Computed values

Zr2MoCN in P4/nmm, (110) slab, slab: large by r2SCAN => adsorption energy of H by r2SCAN -1.18 eV
Hf3Os2AuIn in Cmmm, (010) slab, slab: large by r2SCAN => adsorption energy of H by r2SCAN -0.18 eV
Mn5Rh4Au4Sn in P4/nmm, (001) surface by r2SCAN => adsorption energy of H by r2SCAN 0.04 eV, adsorption energy of O by r2SCAN 1.69 eV, adsorption energy of H less that of O by r2SCAN -1.65 eV
Hf2Zr2Si7P in C2/m, (001) surface, slab: large by r2SCAN => adsorption energy of H by r2SCAN -0.54 eV, adsorption energy of S by r2SCAN -1.18 eV, adsorption energy of H less that of S by r2SCAN 0.63 eV
Ni8Cu3Ga4Sn2Ge2 in Pm, (001) surface, slab: large by r2SCAN => adsorption energy of H by r2SCAN -0.46 eV, adsorption energy of CH3 by r2SCAN 0.79 eV, adsorption energy of H less that of CH3 by r2SCAN -1.25 eV
HfPd2Pt6 in P63/mcm, (0001) slab, slab: large by r2SCAN => adsorption energy of H by r2SCAN -0.41 eV, adsorption energy of OH by r2SCAN 1.07 eV, adsorption energy of H less that of OH by r2SCAN -1.48 eV
Ba3GaN3 in P63/m, (0001) slab by r2SCAN => adsorption energy of H by r2SCAN -0.69 eV
NbIr3PdAl in C2/m, (001) slab, slab: large by r2SCAN => adsorption energy of H by r2SCAN -0.38 eV
Ti7N8 in Fm-3m, (100) slab, slab: large by r2SCAN => adsorption energy of H by r2SCAN -0.78 eV
Fe7Co in Im-3m, (110) slab by r2SCAN => adsorption energy of H by r2SCAN -0.78 eV, adsorption energy of N by r2SCAN -1.25 eV, adsorption energy of H less that of N by r2SCAN 0.47 eV
LiMo3O2N2 in P21/m, (001) slab by r2SCAN => adsorption energy of H by r2SCAN -1.02 eV
TiNb3O4 in I4/mmm, (100) surface by r2SCAN => adsorption energy of H by r2SCAN -0.58 eV
nickeline (NiAs), (10-10) slab, slab: large by r2SCAN => adsorption energy of H by r2SCAN 0.00 eV, adsorption energy of CH3 by r2SCAN 0.82 eV, adsorption energy of H less that of CH3 by r2SCAN -0.82 eV
Ti2CN in R-3m, (10-14) slab, slab: large by r2SCAN => adsorption energy of H by r2SCAN 0.09 eV, adsorption energy of S by r2SCAN -0.93 eV, adsorption energy of H less that of S by r2SCAN 1.02 eV
CuAu5In in P21/m, slab: large by r2SCAN => adsorption energy of H by r2SCAN -0.06 eV, adsorption energy of CO by r2SCAN -0.74 eV, adsorption energy of H less that of CO by r2SCAN 0.68 eV
Pt4ZnAl4Si3 in R3m, (0001) slab, slab: large by r2SCAN => adsorption energy of H by r2SCAN -0.52 eV